When a Ga atom (bonded to 5 O; 3.82 Å from the defect) at interstitial H (charge -1; as H on metal; nearest metals Ga at 1.7 Å, Zn at 1.8 Å, Ga at 2.9 Å, Zn at 2.9 Å and Ga at 3.2 Å) in InGaZnO4 (amorphous) is calculated with DFT-r2SCAN (remark: such values missed their lab check; a learned potential made the glass; usually not the lowest form at this charge), the ⁷¹Ga quadrupole coupling C_Q (eQV_zz/h) is 26.7 MHz and the quadrupolar asymmetry parameter η_Q is 0.10.